First-principles data

Crystal  Space group  Method  Result
Ca₂Cu₃AgAl₄  P4̄m2  r2SCAN  width of the photon-energy range with hyperbolic dispersion 0.00 eV; average imaginary part of the interband relative permittivity (800–2500 nm) 33
BaSrCaSeO₆  F4̄3m  r2SCAN  rate of change of the band gap with pressure 66.2 meV/GPa; theoretical bandgap volume deformation potential α_V -8.41 eV; theoretical rate of change of the minimum vertical gap with the natural logarithm of volume -8.41 eV; bulk modulus under hydrostatic loading 127 GPa
Zr2Ta3Ga4  P21/c  r2SCAN  elastic tensor component C46 0.7 GPa
MgFeGe₂O₆  P2₁/c  r2SCAN+U  ΔE to next VB (same spin) 0.00 eV